Computed values

formula, symmetry, case, functional, remark, bulk elastic modulus [GPa], experiment
Fe5CoTe6, P-3m1, -, MACE-MPA-0 (machine-learned potential), -, 53, -
Fe5Co4Mn, P4/mmm, -, MACE-MPA-0 (machine-learned potential), -, 179, -
rhombohedral ordered Sc₀.₆₂₅Al₀.₃₇₅N, "R3̄m, rhombohedral", -, SevenNet-l3i5+D3(BJ) (machine-learned potential), -, 216, -
ZrHfN2, P4/mmm, -, MACE-MPA-0 (machine-learned potential), -, 267, -
trigonal PbSi₅C₆, "P3m1, trigonal", -, PET-OMat-S (machine-learned potential), -, 173, -
tetragonal ordered Si₀.₇₅Sn₀.₂₅, "P4̄m2, tetragonal", -, MACE-MPA-0 (machine-learned potential), -, 74, -
cubic VFeSb, -, on the lattice of NbFeSb, r2SCAN meta-GGA, doubtful, 62, -
rock-salt ZrAs, -, -, r2SCAN+rVV10, -, 129, -
body-centered cubic Nb, -, -, r2SCAN meta-GGA, -, 178, bulk modulus = 170 GPa (bcc)
trigonal Al₃AsSb₂, "P3m1, trigonal", -, PET-OMAD-S (machine-learned potential), -, 54, -
simple cubic As, -, -, r2SCAN+D4, -, 88, As (R-3m): bulk modulus = 63.1 GPa (298 K)
trigonal Sn₃Ge₄Si₅, "P3m1, trigonal", -, PET-OMAD-S (machine-learned potential), -, 63, -